When YIn2N3 (P-3m1) is calculated with HSE06@PBE, the calculated bandgap is 1.89 eV. When SnSi3Ge4 (P-43m) is calculated with LDA+SOC (remark: doubtful: the gap is so narrow that the bands may be crossed or inverted), the calculated bandgap is 0.08 eV. When Al2PAs (P-4m2) is calculated with HSE, the calculated bandgap is 1.95 eV. We ran GGA-PBE on a nanosheet of Se4 Ta1 W1 (C2/m) (layer count 2) and found that its calculated bandgap is 0.00 eV. When Al4 As3 P1 (P-43m) is calculated with HSE06@PBE, the calculated bandgap is 2.00 eV. We ran HSE06@PBE on a (0001)-oriented surface of phenacite-type germanium nitride (d_slab = 6.2 Å) and found that its calculated bandgap is 2.18 eV. We ran LAK on Ba1 Cd2 Sr1 (Fm-3m) and found that its calculated bandgap is 0.00 eV. When the (10-11) surface of ilmenite-type LiNbO3 (R-3) (4.3 Å film) is calculated with vdW-DF2, the calculated bandgap is 3.08 eV. Measurements on bulk LiNbO3 (trigonal, R3c) find a band gap of 4.2 eV (single crystal). We ran GGA-PBE on Al1 Ga1 In2 S3 Se3 (P1) (remark: doubtful: the gap is so narrow that the bands may be crossed or inverted) and found that its calculated bandgap is 0.07 eV. We ran rev-vdW-DF2 on a sheet of TaMoAs2I2 (Cm) (1 layer) and found that its calculated bandgap is 0.00 eV. When Mo1 Ni1 Pt4 Si5 W1 (Pm) is calculated with LDA, the calculated bandgap is 0.00 eV. We ran r2SCAN+rVV10 on a sheet of Sb2STe2 (R3m) (2 layers) and found that its calculated bandgap is 0.44 eV. When HfZrTiSiO8 (I-4m2) is calculated with HSE, the calculated bandgap is 5.21 eV. We ran PBE+D3 on a nanosheet of In2 S1 Te1 and found that its calculated bandgap is 1.66 eV. We ran GGA-PBE on a slab model of the (110) surface of hafnium disilicide (≈11 Å thick, Hf → Ti substitution at the outermost Hf sites) and found that its calculated bandgap is 0.00 eV. When Br1 Mg2 P1 (R3m) is calculated with GGA-PBE, the calculated bandgap is 0.44 eV.